Formula, System, Functional, Remark, Result
CH3NC(CH2)N adsorbed on Al/Cu-terminated η2-CuAl(001) (axes b < c < a), -, r2SCAN+rVV10//rev-vdW-DF2, the same calculation in rev-vdW-DF2 missed its lab check, "formation energy (against CH4(g), NH3(g) and H2(g)) 2.52 eV"
"CHCHNH2 adsorbate on Ni2Al3(10-11), Al-terminated", -, optB88-vdW//rev-vdW-DF2, the same calculation in rev-vdW-DF2 missed its lab check, "formation energy (against CH4(g), NH3(g) and H2(g)) 1.01 eV"
single O2 molecule in an interstitial position in amorphous 1:1 Ga-Zn oxide, "adjacent to a void, where the 0 charge state is a spin-triplet O2 molecule with one O coordinated to Zn at 2.36 Å and the other to no cation, EF at the conduction band edge, with respect to gaseous O2", r²SCAN, "a learned potential made the glass; not checked against measurements, and a related check on crystals missed; without dispersion; one site in one model", formation energy (charge 0) 0.40 eV; formation energy (charge -1) -0.38 eV; formation energy (charge -2) -0.92 eV
AlBrI on Al-terminated ZrAl3(110) with the ZrAl₃-type (D0₂₃) structure, -, RPBE//rev-vdW-DF2, the same calculation in rev-vdW-DF2 missed its lab check, "formation energy (against Al(s), HBr(g), HI(g) and H2(g)) -2.94 eV"
CH2CH2I adsorbed on Mo(110) precovered with 10.7 CO per nm², 1.12 nm² cell, RPBE//rev-vdW-DF2, the same calculation in rev-vdW-DF2 missed its lab check on clean surfaces, "formation energy (against CH4(g), HI(g) and H2(g)) 4.89 eV"
C adatom on Ir(100), -, r2SCAN+rVV10//rev-vdW-DF2, the same calculation in rev-vdW-DF2 missed its lab check, formation energy (against CH4(g) and H2(g)) 0.93 eV
Pt(PF3) adsorbed on Si-terminated PtSi(011) (axes b < a < c) precovered with 10.1 Si per nm², 1.58 nm² cell, RPBE//rev-vdW-DF2, the same calculation in rev-vdW-DF2 missed its lab check on clean surfaces, "formation energy (against Pt(s), HF(g), PH3(g) and H2(g)) -2.84 eV; change in adsorption energy from the clean surface (positive if weaker) -0.46 eV"
adsorbed C2H5 on Ru(0001) (cyclopentadienyl precoverage 1.9 nm⁻²), simulation cell of 1.59 nm² in the surface plane, optB88-vdW//rev-vdW-DF2, the same calculation in rev-vdW-DF2 missed its lab check on clean surfaces, formation energy (against CH4(g) and H2(g)) 1.05 eV